Computed values

Calculations on the fcc Ir(111)–fcc Ir(111) contact with a bcc Mo(110) interlayer 2 monolayers thick (bottom-to-top order, 15:14:15 commensurate interface supercell (surface cells per layer), max. strain 1.4%, layer-to-layer twist of close-packed rows 11°, then 11°, top and bottom electrodes aligned) with r2SCAN meta-GGA (remark: an idealized interface; a layer is distorted or partly rebuilt; a lower structure may exist) yield an interlayer spacing (between the lower Ir and the Mo) of 2.17 Å and a shortest Ir-Mo distance (between the lower Ir and the Mo) of 2.63 Å.
With TASK, we obtain for a Si vacancy near the interface of SiO2 on the polar faces of 4H-SiC (model 4) (3.8 Å into the 4H-SiC from interface 2, the C face, (000-1), of 4H-SiC against SiO2, at a site bonded to 4 C) (remark: one site in one model; a metastable level in HSE06; the defect moves or rebonds away from this site; the same calculation in HSE06 missed its lab check) a transition level above valence band of 4H-SiC (+1/-1) of 1.41 eV.
Calculations on 1T-TiTe2 (r2SCAN-optimized geometry) with LAK + Boltzmann transport with a constant mean free path (remark: the same calculation in r2SCAN missed its lab check; without dispersion, so weakly bound layers or chains may lie too far apart; the lattice has imaginary phonons at 295 K in one or more functionals; the mean Hall coefficient's sign depends on the scattering that is assumed; so anisotropic that a polycrystal's value can lie far from the mean) yield an ordinary weak-field Hall coefficient at 295 K (negative if electron-like) (field along a) of -41.8 ×10⁻¹⁰ m³/C, an ordinary weak-field Hall coefficient at 295 K (negative if electron-like) (field along c) of 1.23 ×10⁻¹⁰ m³/C and an ordinary weak-field Hall coefficient at 295 K (negative if electron-like) (averaged over directions) of -27.4 ×10⁻¹⁰ m³/C.
Calculations on the reaction imidazole → N2C3H3* + H* (by N-H scission) on bare Cu(111) (0.88 nm² cell) with r²SCAN+rVV10 yield a N-H distance at the transition state (a bond that the reaction breaks) of 1.46 Å and a lower bound on the transition state's imaginary frequency of 1331 cm-1.
With r²SCAN+rVV10//rev-vdW-DF2, we obtain for alpha-Zn3P2 [P4_2/nmc] (remark: not checked against measurements) a formation energy (from solid Zn and black phosphorus) of -0.26 eV/atom.
Calculations on the gas-phase dissociative ionization e⁻ + HfEt(NMe2) → Hf(NMe2)⁺ + C2H5 + 2 e⁻ with CCSD(T)//ωB97X-D3(BJ) (remark: not checked against measurements; the spin-orbit correction may lower a closed shell slightly too much; spin-contaminated) yield a thermochemical threshold energy at 0 K of 8.78 eV.
With ωB97M-V//r²SCAN+rVV10, we obtain for the etch step *Zn + *OH + HF(g) → *Zn-F + H2O(g) (HF turning OH into H2O, with its F going to Zn; once the site has reacted with 1 HF) on bare amorphous InGaZnO4 (1.16 nm² cell) (remark: not checked against measurements; one patch of a glass that a learned potential made; other bonds change too) a reaction energy (from the separated reactants to the separated products) of 0.46 eV, a reaction energy (from the separated reactants to the adsorbed products, before desorption) of -1.38 eV and a desorption energy of the gaseous product of 1.84 eV.
With LAK on r²SCAN geometries, we obtain for a Zn atom (neighbours O at 1.93, 1.96, 2.03 and 2.17 Å; nearest metal Zn at 3.02 Å; 4.6 Å from the defect) at an O vacancy (charge +1; the missing O was bonded to 4 Zn; nearest metals Zn at 1.8 Å, Zn at 2.0 Å, Zn at 2.1 Å, Ga at 2.9 Å and Zn at 3.0 Å) in gallium zinc oxide (amorphous, 1 Ga per 2 Zn) (remark: a learned potential made the glass; this form is never the stable one in HSE06) a net s spin on the atom (in its PAW sphere) of 0.003 electrons, a net p spin on the atom (in its PAW sphere) of 0.002 electrons and a net d spin on the atom (in its PAW sphere) of 0.002 electrons.
With r2SCAN meta-GGA, we obtain for O at the Σ17 (530)[001] symmetric tilt grain boundary in bcc Mo (substituting on the most compressed Mo site, one solute atom per 0.87 nm²) (remark: this method missed its lab check; the solute relaxes over 1 Å off that site) a segregation energy from an interstitial site in bulk Mo (negative if bound) of -1.41 eV.
With transition-state theory on r²SCAN+rVV10, we obtain for one Cl2 molecule in amorphous silicon oxycarbide with 9% C and no H (modelled as Si42C10O64) (at one cell's bottleneck, in a ring of 10 Si, 1 C and 9 O atoms, centred 2.39 Å from the nearest atom of the undisturbed glass, closest contact Cl to O 2.62 Å) (remark: not checked against measurements; the glass is a bond-switching model; for the intact gas, which may also react with the glass; uncertain by an order of magnitude or more; a real film may be far more permeable) a log10 of the permeability in mol/(m s Pa) (that cell's, dilute gas, 200 °C) of -26.4, a log10 of the permeability in mol/(m s Pa) (that cell's, dilute gas, 400 °C) of -23.2 and a log10 of the permeability in mol/(m s Pa) (that cell's, dilute gas, 900 °C) of -19.8.
With LAK ΔSCF on r²SCAN geometries, we obtain for an O atom (of a hydroxyl; neighbours Ga at 1.95 Å (which has 4 O), Zn at 1.96 Å (4 O), In at 2.43 Å (5 O); H at 1.082 Å; 1.08 Å from the defect) at interstitial H (charge -1; as a hydroxyl; nearest metals Zn at 2.4 Å, Ga at 2.5 Å, In at 2.6 Å, In at 2.7 Å and In at 2.8 Å) in amorphous mixed oxide of indium, gallium and zinc in the atomic proportions 5:1:3 (remark: a learned potential made the glass; metals trap two of the electrons, and in HSE06 such forms are almost never as stable as charge +1; without the cell's charged background, about 0.2 eV higher per unit of positive charge) a core-level O 1s binding-energy shift (relative to its element's mean in the defect-free film) of 1.31 eV.
With ωB97M-V//PBE0-D3(BJ), we obtain for the gas-phase reaction SiCl3(OMe) → SiHCl3 + HCHO (remark: not checked against measurements) a reaction enthalpy at 298 K of 199.6 kJ/mol, a Gibbs energy of reaction at 298 K and 1 bar of 155 kJ/mol, a Gibbs energy of reaction at 500 K and 1 bar of 124 kJ/mol and a Gibbs energy of reaction at 700 K and 1 bar of 92 kJ/mol.
With PBEsol + Boltzmann transport with a constant mean free path, we obtain for LuAu2 [I4/mmm] (r2SCAN-optimized geometry) (remark: the same calculation in r2SCAN missed its lab check) an apparent carrier density from the size of the mean Hall coefficient at 295 K of 13.1 ×10²² cm⁻³ and a Hall mobility at 295 K per nm of mean free path of 0.310 cm²/(V s).
With rev-vdW-DF2, we obtain for CH3NCH2* on the Mo/N-terminated β-Mo2N(001) surface (remark: this method missed its lab check) an adsorption energy (negative if bound) of -2.50 eV and a formation energy (against CH4(g), NH3(g) and H2(g)) of 0.61 eV.
Calculations on Mg2Ga [P-62c] (r2SCAN-optimized geometry) with r²SCAN with spin–orbit coupling yield a product ρλ of resistivity and mean free path (constant mean free path, along a) of 25.4 ×10⁻¹⁶ Ω m², a product ρλ of resistivity and mean free path (constant mean free path, along c) of 14.9 ×10⁻¹⁶ Ω m² and a product ρλ of resistivity and mean free path (constant mean free path, from the conductivity's mean over directions) of 20.6 ×10⁻¹⁶ Ω m².
Calculations on one Zn atom on free-standing single-layer h-BN with a tetravacancy (one N and its three neighbours) having 6 H-terminated rim atoms, one H each with r²SCAN+rVV10 (remark: not checked against measurements) yield a barrier to pass through the sheet from where it lands of 1.57 eV.
With r²SCAN ΔSCF on r²SCAN+rVV10 geometries, we obtain for a C atom (in C4F5; bonded to C and 2 F; one of 2 alike) of reacted hexafluorobutadiene (split into C4F5 (on Ti) and F (on Ti)) on clean (100)-oriented TiN surface (adsorption density 0.86 nm⁻²) (remark: its lab check passed, but had no case like this; other products may be lower) a core-level C 1s binding energy (from the Fermi level, calibrated to one measured line) of 288.38 eV.
With RPBE on r²SCAN geometries, we obtain for Ni diffusion by exchange with a vacancy in TaC [Fm-3m] (occupying the Ta lattice site, associated with a missing Ta atom) (remark: not checked against measurements) a solute-vacancy binding energy (positive if they attract) of -0.13 eV.
With r²SCAN+rVV10, we obtain for a surface O atom (bonded to 2 Ti, and to Si of the adsorbate; level with the adsorbate-free surface's top heavy atom) beside reacted SiMe3Cl (split into C3H9Si (on O) and Cl (on Ti)) on clean (101)-oriented anatase-type TiO2 surface (adsorption density 0.86 nm⁻²) (remark: other products may be lower) a shortest bond length O-Ti of 1.96 Å, a longest bond length O-Ti of 2.04 Å and a bond length O-Si (to the adsorbate) of 1.69 Å.
With transition-state theory on CCSD(T)//PBE0-D3(BJ), we obtain for the gas-phase reaction BEt3 + H2O → BEt2(OH) + C2H6 (remark: not checked against measurements; the barrier from the reactants' complex may be much higher) a log10 of the rate per molecule in s⁻¹ under 100 Pa of the co-reactant (200 °C) of -8.0, a log10 of the rate per molecule in s⁻¹ under 100 Pa of the co-reactant (300 °C) of -6.2 and a log10 of the rate per molecule in s⁻¹ under 100 Pa of the co-reactant (400 °C) of -4.9.
Calculations on an ordered monolayer of the carboxylic acid C5H10O2 (R-COOH → RCOO* + H*, R = butyl, H* on a surface anion) on bare monoclinic HfO2(-111) (2.29 molecules per nm², 1 per cell) with r²SCAN+rVV10 on rev-vdW-DF2 geometries (remark: this kind of calculation missed its lab check; such changes were mostly too negative) yield a change in work function on coating (the step in the vacuum level, with no band bending) of -1.53 eV.
Calculations on an excess B atom in non-crystalline TiN (relaxed from the largest voids, site-averaged) with r2SCAN meta-GGA (remark: this method missed its lab check; a learned potential made the glass; some hops don't start from their lowest state; single hops understate the barrier to diffusion) yield a barrier of the easiest single hop of 1.02 eV and a solution energy at the easiest hop's saddle (against bulk B) of 1.54 eV.
With HSE06-D3(BJ)//r²SCAN+rVV10, we obtain for the reaction O-H* + Si2Cl6 → O-SiCl3* + SiHCl3 on a-SiO2 with an OH site density of 4.1 sites/nm² (1.45 nm² surface unit cell) (remark: r2SCAN+rVV10 missed its lab check on barriers; a lower path may exist; one patch of a glass that a learned potential made; the slab has a lower form) an activation barrier (from the adsorbed state) of 1.73 eV and a transition-state energy (relative to the separated reactants) of 0.76 eV.
Calculations on N atoms dispersed at random in the lattice interstices of CoSi [P2_13] (12.0 defects per 100 lattice sites) with r²SCAN on PBEsol geometries (remark: run without spin, though such a defect may be magnetic; not fully relaxed) yield a density of states at the Fermi level of 0.37 states/(eV atom).